| Crystal | Case | Functional | Remark | EB(B 1s) − EB(B 1s of B bonded to 3 Cl in gas-phase BCl3) [eV] |
|---|---|---|---|---|
| β-Si3N4(0001) with 6.0 OH and 6.0 NH per nm² | B atom (bonded to 3 Cl, and to O of the surface) of intact adsorbed BCl3, coverage 0.67 per nm² | PBEsol ΔSCF on r2SCAN+rVV10 geometries | not checked against measurements; the surface is metastable, as it has a lower form; a bond of the surface opens | -1.86 |